Computed values

Within r2SCAN+U shifted to the HSE06 gap, NiScAlO4 (Imma) is found to have an optical absorption edge at 1 μm⁻¹ (direct transitions only) of 5.43 eV, a calculated absorption threshold measured from the band-gap energy of 0.54 eV, an optical absorption edge at 10 μm⁻¹ (direct transitions only) of 5.71 eV, an absorption coefficient at 589 nm from direct transitions of 0.00 per μm and a maximum theoretical PV efficiency for a 0.5-micrometer-thick absorber (direct absorption only) of 0.0 %. Within r2SCAN+rVV10, K2HfBr2Cl4 (C2/m) is found to have a potassium 3p occupation number per atom of 6.0, a mean energy of the filled potassium 3p states measured from the valence band edge of -11.65 eV, a hafnium 5d occupation number per atom of 2.5, a bromine 4p occupation number per atom of 5.5, a mean energy of the filled bromine 4p states measured from the valence band edge of -0.93 eV and a chlorine 3p occupation number per atom of 5.5. TiNb15 (Pm-3m) was studied in DFT (r2SCAN), where its average volume of titanium atoms by Bader partitioning equals 12.2 Å^3 and its average volume of niobium atoms by Bader partitioning equals 18.4 Å^3. Within r2SCAN+rVV10, Ba2RhSbN (P4/mmm) is found to have a wavelength of the dip in reflectivity of 460 nm and a reflectivity at the dip of 35 %.